We ran a collision-limit estimate on ωB97M(2)//PBE0-D3(BJ) on the gas-phase reaction TiCpCl3 → TiCl3 + Cp (remark: not checked against measurements) and found that its log10 of an upper bound on the high-pressure rate constant in s⁻¹ (200 °C) is -16.7, its log10 of an upper bound on the high-pressure rate constant in s⁻¹ (300 °C) is -10.4 and its log10 of an upper bound on the high-pressure rate constant in s⁻¹ (400 °C) is -6.0.